Computed values

We ran r2SCAN+rVV10 with HSE06 band edges on cubic YZn(110)/cubic SrS(100), coincidence cell 2 (remark: this method failed a lab check: a barrier's change between two metals on one substrate) and found that its n-SBH is 0.290 eV and its p-SBH is 3.13 eV. When the CdSe(0001)/TaSi2 interface is calculated with r2SCAN with HSE06 band edges (remark: this method failed a lab check: a barrier's change between two contacts on one III–V crystal; this method failed a lab check: a barrier's change between two nitrides or other such compounds on Si or Ge), the n-SBH is -0.218 eV and the p-SBH is 1.63 eV. We ran r2SCAN+rVV10 with HSE06 band edges on B2 HoRh(100)/cubic AlSb(110) (remark: this method failed a lab check: a barrier's change between two metals on one substrate; 4f levels left out) and found that its n-SBH is 1.07 eV and its p-SBH is 0.483 eV. When orthorhombic ScGe(001)/hexagonal GaN(10-10) is calculated with r2SCAN+rVV10 with HSE06 band edges (remark: this method failed a lab check: a barrier's change between two metals on one substrate), the n-SBH is 0.650 eV and the p-SBH is 2.55 eV. We ran r2SCAN+rVV10 with HSE06 band edges on Pnma Ir2Si(001) on R-3m KHoS2(0001) (remark: this method failed a lab check: a barrier's change between two metals on one substrate; 4f levels left out) and found that its n-SBH is 2.94 eV and its p-SBH is 0.241 eV. When L12 Ni3Si(111)/hexagonal GaS(0001) is calculated with r2SCAN+rVV10 with HSE06 band edges (remark: this method failed a lab check: a barrier's change between two metals on one substrate), the n-SBH is 0.542 eV and the p-SBH is 1.74 eV. We ran r2SCAN+rVV10 with HSE06 band edges on P4/mbm Hf3Si2(100) on Fm-3m CaO(100) (remark: this method failed a lab check: a barrier's change between two metals on one substrate) and found that its n-SBH is 1.21 eV and its p-SBH is 4.10 eV. When P63/mmc Cr2AlC(0001) on P63mc AlN(11-20) is calculated with r2SCAN+rVV10 with HSE06 band edges (remark: this method failed a lab check: a barrier's change between two metals on one substrate), the n-SBH is 3.04 eV and the p-SBH is 2.61 eV. We ran r2SCAN+rVV10 with HSE06 band edges on tetragonal Mo3B2(100)/rhombohedral Ba3As2O8(01-12) (remark: this method failed a lab check: a barrier's change between two metals on one substrate) and found that its n-SBH is 1.78 eV and its p-SBH is 4.49 eV. We ran r2SCAN+rVV10 with HSE06 band edges on α-Al(100)/tetragonal AgLaOS(001), coincidence cell 4 (remark: this method failed a lab check: a barrier's change between two metals on one substrate) and found that its n-SBH is 1.65 eV and its p-SBH is 0.748 eV. We ran r2SCAN+rVV10 with HSE06 band edges on γ′-Cu3Al(021)/cubic SrF2(111) (remark: this method failed a lab check: a barrier's change between two metals on one substrate) and found that its n-SBH is 3.10 eV and its p-SBH is 5.97 eV. When orthorhombic PdSi(011)/tetragonal Sr2TiO4(001) is calculated with r2SCAN+rVV10 with HSE06 band edges (remark: this method failed a lab check: a barrier's change between two metals on one substrate), the n-SBH is 0.104 eV and the p-SBH is 3.43 eV. We ran r2SCAN+rVV10 with HSE06 band edges on orthorhombic Ir2Si(001)/cubic BAs(110) (remark: this method failed a lab check: a barrier's change between two metals on one substrate) and found that its n-SBH is 1.40 eV and its p-SBH is 0.350 eV. We ran r2SCAN+rVV10 with HSE06 band edges on rhombohedral NiS(02-21)/zinc-blende BeTe(110) (remark: this method failed a lab check: a barrier's change between two metals on one substrate) and found that its n-SBH is 1.90 eV and its p-SBH is 0.482 eV. When hexagonal Ti(0001)/4H SiC(10-10) is calculated with r2SCAN+rVV10 with HSE06 band edges (remark: this method failed a lab check: a barrier's change between two metals on one substrate), the n-SBH is 1.28 eV and the p-SBH is 1.86 eV. We ran r2SCAN+rVV10 with HSE06 band edges on fcc Pt(110)/orthorhombic Rb2ZnCl4(001) (remark: this method failed a lab check: a barrier's change between two metals on one substrate) and found that its n-SBH is 2.22 eV and its p-SBH is 3.74 eV. We ran r2SCAN+rVV10 with HSE06 band edges on P6222 NbGe2(10-10) on P63mc CdS(11-20) (remark: this method failed a lab check: a barrier's change between two metals on one substrate) and found that its n-SBH is 0.205 eV and its p-SBH is 1.99 eV. We ran r2SCAN+rVV10 with HSE06 band edges on cubic NbC(100)/rock-salt MgO(100) (remark: this method failed a lab check: a barrier's change between two metals on one substrate) and found that its n-SBH is 3.34 eV and its p-SBH is 3.35 eV. When fcc Au(100)/tetragonal FeF2(001) is calculated with r2SCAN+rVV10 with HSE06 band edges (remark: this method failed a lab check: a barrier's change between two metals on one substrate), the n-SBH is 2.02 eV and the p-SBH is 1.69 eV. When trigonal Ti2O(0001)/cubic MgS(100) is calculated with r2SCAN+rVV10 with HSE06 band edges (remark: this method failed a lab check: a barrier's change between two metals on one substrate), the n-SBH is 0.0668 eV and the p-SBH is 3.77 eV. When fcc Cu(110)/β-BaB2O4(11-20) is calculated with r2SCAN+rVV10 with HSE06 band edges (remark: this method failed a lab check: a barrier's change between two metals on one substrate), the n-SBH is 2.33 eV and the p-SBH is 4.39 eV. When Fd-3m Ti2C(100) on F-43m ScNiSb(100) is calculated with r2SCAN+rVV10 with HSE06 band edges (remark: this method failed a lab check: a barrier's change between two metals on one substrate), the n-SBH is 0.204 eV and the p-SBH is 0.156 eV. When Pm-3m PrCd(100) on Fm-3m MgO(100) is calculated with r2SCAN+rVV10 with HSE06 band edges (remark: this method failed a lab check: a barrier's change between two metals on one substrate; 4f levels left out), the n-SBH is 1.83 eV and the p-SBH is 4.87 eV. When the LaScO3(001) (orthorhombic perovskite structure)/Ir(001) interface is calculated with r2SCAN+rVV10 with HSE06 band edges, the n-SBH is 2.96 eV. We ran r2SCAN+rVV10 with HSE06 band edges on orthorhombic W2C(101)/cubic AlSb(110) (remark: this method failed a lab check: a barrier's change between two metals on one substrate) and found that its n-SBH is 0.719 eV and its p-SBH is 0.835 eV. When the HfO2(001) (tetragonal zirconia structure)/W(110) interface is calculated with r2SCAN+rVV10 with HSE06 band edges, the n-SBH is 2.10 eV. When cubic Ir(110)/cubic BeS(110) is calculated with r2SCAN+rVV10 with HSE06 band edges (remark: this method failed a lab check: a barrier's change between two metals on one substrate), the n-SBH is 1.89 eV and the p-SBH is 2.19 eV. When monolayer Sb2Te3 on HfTe2 is calculated with r2SCAN+rVV10 with HSE06 band edges (remark: this method failed a lab check: a barrier's change between two contacts, against spectra), the n-SBH is 0.371 eV and the p-SBH is 0.363 eV. As measured, Au on BP has a Schottky barrier for holes of 0.87 eV (300 K, p-type, atomically clean surface, photoresponse). We ran r2SCAN+rVV10 with HSE06 band edges on fcc Au(100)/cubic BP(100) (remark: this method failed a lab check: a barrier's change between two metals on one substrate) and found that its n-SBH is 1.16 eV and its p-SBH is 0.791 eV. We ran r2SCAN+rVV10 with HSE06 band edges on R-3m LiPb(11-20) on Fm-3m MgO(100) (remark: this method failed a lab check: a barrier's change between two metals on one substrate) and found that its n-SBH is 2.88 eV and its p-SBH is 3.82 eV. We ran r2SCAN with HSE06 band edges on the Cd2SeTe(001)/Hf interface (remark: this method failed a lab check: a barrier's change between two contacts on one III–V crystal; this method failed a lab check: a barrier's change between two nitrides or other such compounds on Si or Ge) and found that its n-SBH is -0.0540 eV and its p-SBH is 1.15 eV. When L21 Co2MnGe(100)/rock-salt MgO(100) is calculated with r2SCAN+rVV10 with HSE06 band edges (remark: this method failed a lab check: a barrier's change between two metals on one substrate), the n-SBH is 2.93 eV and the p-SBH is 3.76 eV.